Simulation summary

Within HSE06, a B_{S} center in titanium monosulfide (TiS) (P63/mmc) (site fraction 1/18) is found to have a substitution energy of 2.68 eV. An Al_{Ge} center (next to 3 Ir and 6 Mg) in MgIrGe (P-62m) (site fraction 1/9) was studied in PBEsol, where its substitution energy equals 0.23 eV. A Ru_{Nb} center in 2H-niobium disulfide (site fraction 1/8) was studied in rev-vdW-DF2, where its substitution energy equals 1.19 eV. Au substituting for Hg (next to 4 Te) in CdHg2STe2 (Imm2) (1 in 10) was studied in PBEsol, where its substitution energy equals 0.70 eV. Within BLYP, a Zr_{Ta} center (site 2 of 2) in Ta4VMoC4 (P-1) (site fraction 1/12) (remark: doubtful: it includes the strain energy of another functional's geometry) is found to have a substitution energy of -0.23 eV. Within r2SCAN, a Ge_{C} center in Al2CS (P-4m2) (site fraction 1/8) (remark: doubtful) is found to have a substitution energy of 1.44 eV. Within MACE-MPA-0 (machine-learned potential), N substituting for O (next to 5 Hf and 1 Zr) in Hf3ZrO (P1) (1 in 6) is found to have a substitution energy of 1.94 eV. Te-site Au (6-fold site) in Te4O9 (R-3, No. 148) (substitution level 1/8) was studied in rev-vdW-DF2, where its substitution energy equals 5.53 eV. A Ni_{Co} center in Y2CoZn (Fm-3m) (site fraction 1/8) was studied in LDA (remark: doubtful: it includes the strain energy of another functional's geometry), where its substitution energy equals -0.55 eV. Within PET-OMat-S (machine-learned potential), V substituting for Ti in Ti2In5 (P4/mbm) (1 in 8) is found to have a substitution energy of 0.90 eV. Sb substituting for Si in Co2HfSi2 (I4/mmm) (1 in 10) was studied in OFR2 (remark: doubtful: it includes the strain energy of another functional's geometry), where its substitution energy equals 2.38 eV. A Zn_{Ga} center in Fe5Ga (C2/m) (site fraction 1/4) was studied in r2SCAN, where its substitution energy equals 0.42 eV. Within PBEsol, a Pb_{In} center (next to 6 Cu) in CoCuIn2 (P6/mmm) (site fraction 1/18) is found to have a substitution energy of 0.65 eV. Within r2SCAN+D3(BJ)-ATM, Si substituting for Ga (next to 1 Au and 4 Te) in AuGaTe2 (P1) (1 in 8) is found to have a substitution energy of 1.31 eV. A Zn_{Ag} center (next to 3 Ag, 12 Au and 1 Sr) in SrAu8Ag3 (Cm) (site fraction 1/9) was studied in optPBE-vdW (remark: doubtful: it includes the strain energy of another functional's geometry), where its substitution energy equals 0.11 eV. Within r2SCAN, I substituting for Se in NaYSSe (R3m) (1 in 7) is found to have a substitution energy of 1.66 eV. A Sr_{Ba} center in barium oxide (BaO) (P42/mnm) (site fraction 1/16) was studied in PET-OMat-S (machine-learned potential), where its substitution energy equals -0.28 eV. Within rVV10, a Sn_{Se} center (site 2 of 3) in zirconium triselenide (ZrSe3) (P21/m) (site fraction 1/24) is found to have a substitution energy of 0.36 eV. Within PBEsol, a Cd_{Mg} center (14-fold site) in Mg8YZn4 (I4/mmm) (site fraction 1/32) is found to have a substitution energy of -0.15 eV. A B_{Ge} center (site 4 of 4) in Sn5Ge7 (P-4m2) (site fraction 1/14) was studied in PBEsol, where its substitution energy equals 0.99 eV. Within MACE-MPA-0 (machine-learned potential), Ni substituting for Pd (site 2 of 2) in Ca2Pd (P31m) (1 in 9) is found to have a substitution energy of 1.53 eV. Within HSE06+D3(BJ), a Nb_{Pt} center (site 1 of 2) in SnPt3Se8 (P-3m1) (site fraction 1/9) is found to have a substitution energy of 0.03 eV. Within PET-MAD-S 1.6 (machine-learned potential), a Si_{Sb} center (site 5 of 5) in In2Al6As3Sb5 (R3m) (site fraction 1/15) is found to have a substitution energy of 1.05 eV. Within r2SCAN+SOC, a Bi_{Pb} center (site 4 of 4) in MgPb4S2Se3 (Cm) (site fraction 1/12) (remark: doubtful: it includes the strain energy of another functional's geometry) is found to have a substitution energy of 1.03 eV.